First-principles data

| formula | system | theory | remark | ionization energy [eV] |
|---|---|---|---|---|
| PtS₄Se₄Sn₂Zr | 2D sheet, in-plane uniaxial ε = +3%, ⊥ shortest lattice translation | PBE0@PBE | - | 6.7 |
| Br₆CaMg₂ | 2D sheet | PBEsol+D3 | - | 7.5 |
| Mo₂S₆W | 2D sheet | PBE | - | 5.9 |
| molybdenum disulphide (MoS₂) | 2D sheet, ε_biax = -1.6% in plane | HSE06@PBE | - | 6.0 |
| zirconium nitride chloride (ZrNCl) | 2D sheet, in-plane uniaxial ε = +0.75%, ⊥ shortest lattice translation | r2SCAN | - | 7.0 |
| Al₂SSe | 2D sheet | r²SCAN+D3(BJ) | - | 6.3 |
| WMoS4 | sheet, -1.5% uniaxial strain in its plane, at right angles to a shortest lattice vector | PBE | - | 5.8 |
| SnSb2Te4 | sheet, +1.6% biaxial strain in its plane | PBE+SOC | - | 5.0 |
| SSeSn₂ | 2D sheet, uniaxial strain of -1.2% parallel to the shortest primitive vector | PBE | doubtful | 4.3 |
| InGaS2 | sheet, on the lattice of InGaSe2 | PBE+D3(BJ) | doubtful | 6.3 |
| BiSbSnTe₄ | 2D sheet | PBE0@PBE | - | 5.5 |
| tin disulfide (SnS₂) | 2D sheet, ε_biax = +3% in plane | r2SCAN | - | 7.3 |
| hafnium diselenide (HfSe₂) | 2D sheet, ε_biax = +1% in plane | PBE | - | 6.5 |
| SSb₆Te₈ | 2D sheet, ε_biax = +1.6% in plane | TPSS | - | 5.0 |
| H₂O₂Zn | 2D sheet | r2SCAN | - | 4.0 |
| BiSb₃Te₆ | 2D sheet | PBEsol | - | 5.1 |
| lead(II) iodide (PbI₂) | 2D sheet | PBE | - | 6.5 |
| SSeW | 2D sheet | PBE0@PBE | doubtful | 6.4 |
| BrClCo | 2D sheet, ε_biax = +1.5% in plane | PW91 | - | 6.2 |
| Hf₂S₈SnTi | 2D sheet, εyy = +1.5%, other strain components zero, y in-plane and ⊥ shortest lattice vector | PBEsol | - | 6.4 |
| SSeSn | 2D sheet | r2SCAN | doubtful | 6.2 |
| GeSSb₂Te₃ | 2D sheet, in-plane uniaxial ε = +3%, ⊥ shortest lattice translation | r2SCAN | doubtful | 5.2 |
| HgPSeS2 | sheet | LAK | - | 6.3 |
| BiScSe₂Te | 2D sheet | PBEsol | doubtful | 5.3 |